First-principles data

With HISS, we obtain for the (001) surface plane of BaPtGa (P2$_1$3, #198) (13.6 Å film) (remark: doubtful: it includes the strain energy of another functional's geometry) a surface energy of 0.8 J/m².

With optPBE-vdW, we obtain for the (10$\bar{1}$0) surface plane of Sc$_2$Rh$_4$ZnSn (R$\bar{3}$m, #166) (3.8 Å film) (remark: doubtful: it includes the strain energy of another functional's geometry) a surface energy of 1.8 J/m².

With r²SCAN+SOC, we obtain for the (11$\bar{2}$0) surface plane of La$_2$RuSi (R3m, #160) (10.4 Å film) (remark: doubtful: it includes the strain energy of another functional's geometry) a surface energy of 1.0 J/m².

Calculations on the (110) surface plane of SrLa$_2$Ag (P4mm, #99) (8.0 Å film) with PET-OMAD-S (machine-learned potential) yield a surface energy of 0.5 J/m².

Calculations on the (100) surface plane of potassium cyanamide (K$_2$CN$_2$) (C2/m, #12) (8.1 Å film) with PET-MAD-S 1.6 (machine-learned potential) yield a surface energy of 0.5 J/m².

With GGA-PBEsol, we obtain for the (100) surface plane of In$_5$P$_4$As (I$\bar{4}$, #82) (4.7 Å film) a surface energy of 0.9 J/m².

Calculations on the (101) surface plane of BaRh$_2$B$_2$ (I4/mmm, #139) (7.3 Å film) with rev-vdW-DF2 (remark: doubtful: it includes the strain energy of another functional's geometry) yield a surface energy of 1.6 J/m².

Calculations on the (100) surface plane of Ta$_8$Ag (I4/mmm, #139) (9.6 Å film) with r²SCAN+SOC (remark: doubtful: it includes the strain energy of another functional's geometry) yield a surface energy of 3.3 J/m².

With PBEsol+D3, we obtain for the (100) surface plane of cadmium telluride (CdTe) (Pmmn, #59) (11.5 Å film) (remark: doubtful: it includes the strain energy of another functional's geometry) a surface energy of 0.4 J/m².

With DFT-LDA, we obtain for the (001) surface plane of MgZnGa (C2/m, #12) (14.8 Å film) (remark: doubtful: it includes the strain energy of another functional's geometry) a surface energy of 0.8 J/m².

Calculations on the (110) surface plane of ScTaRuFe (F$\bar{4}$3m, #216) (6.6 Å film) with GGA-PBEsol yield a surface energy of 2.5 J/m².

With r²SCAN, we obtain for the (010) surface plane of Mg$_3$LaY$_2$Ir$_3$ (Amm2, #38) (6.3 Å film) a surface energy of 1.4 J/m².

With GGA-PBEsol, we obtain for the (10$\bar{1}$1) surface plane of Ni$_4$Zn (R$\bar{3}$m, #166) (8.6 Å film) a surface energy of 2.2 J/m².

Calculations on the (010) surface of Sc2Te3 (P21/m) (4.1 Å film) with SevenNet-l3i5 (machine-learned potential) yield a surface energy of 0.4 J/m².

Calculations on the (11-20) surface of FeCo2Ni (R3m) (7.4 Å film) with EAM (force field) yield a surface energy of 2.1 J/m².

Calculations on the (010) surface of SrAg2GeS4 (Pmn21) (13.0 Å film) with GGA-PBEsol yield a surface energy of 0.2 J/m².

Calculations on the (010) surface of ZrNb2C3 (Immm) (6.8 Å film) with r²SCAN yield a surface energy of 1.5 J/m².

With PET-OMat-S (machine-learned potential), we obtain for the (311) surface plane of L12 Fe$_3$Ga (4.3 Å film) a surface energy of 2.0 J/m².

With DFT-LDA, we obtain for the (110) surface of Cu8Sn (I4/mmm) (11.0 Å film) (remark: doubtful: it includes the strain energy of another functional's geometry) a surface energy of 2.0 J/m².

Calculations on the (100) surface plane of La$_2$Ni$_2$Au (Cmmm, #65) (7.8 Å film) with HSEsol (remark: doubtful: it includes the strain energy of another functional's geometry) yield a surface energy of 1.2 J/m².

Calculations on the (110) surface plane of NbWMo (C2/m, #12) (7.8 Å film) with r²SCAN yield a surface energy of 3.3 J/m².

With TM, we obtain for the (100) surface plane of TlHfS$_2$F (P2$_1$/m, #11) (15.0 Å film) (remark: doubtful: it includes the strain energy of another functional's geometry) a surface energy of 0.2 J/m².

Calculations on the (010) surface plane of Ba$_2$SrPd (Immm, #71) (6.1 Å film) with rev-vdW-DF2 (remark: doubtful: it includes the strain energy of another functional's geometry) yield a surface energy of 0.4 J/m².

Calculations on the (100) surface of AgHg2AlSe4 (I-42m) (9.0 Å film) with r²SCAN yield a surface energy of 0.3 J/m².

Calculations on the (101) surface plane of Sr$_3$Ti$_2$O$_6$ (I4/mmm, #139) (11.5 Å film) with HSE (remark: doubtful: it includes the strain energy of another functional's geometry) yield a surface energy of 0.9 J/m².

Calculations on the (10$\bar{1}$1) surface plane of Pt$_4$Cu (R$\bar{3}$m, #166) (9.4 Å film) with PET-OMat-S (machine-learned potential) yield a surface energy of 1.9 J/m².

Calculations on the (010) surface plane of Ag$_2$HgSiSeTe$_3$ (Cm, #8) (4.4 Å film) with PET-OMat-S (machine-learned potential) yield a surface energy of 0.2 J/m².

Calculations on the (10$\bar{1}$0) surface plane of Sc$_4$PdNi$_2$Zn (R$\bar{3}$m, #166) (6.5 Å film) with HSE (remark: doubtful: it includes the strain energy of another functional's geometry) yield a surface energy of 1.5 J/m².

With r²SCAN, we obtain for the (100) surface plane of TlInSe (C2/m, #12) (21.6 Å film) a surface energy of 0.2 J/m².

Calculations on the (001) surface of SrLaCo (Cmcm) (5.9 Å film) with r²SCAN yield a surface energy of 0.5 J/m².

With SevenNet-l3i5 (machine-learned potential), we obtain for the (110) surface plane of Hf$_2$CuGa (Fm$\bar{3}$m, #225) (6.9 Å film) a surface energy of 1.3 J/m².

Calculations on the (110) surface plane of RhPt$_5$Pd$_4$ (P4/mmm, #123) (3.9 Å film) with r²SCAN yield a surface energy of 2.0 J/m².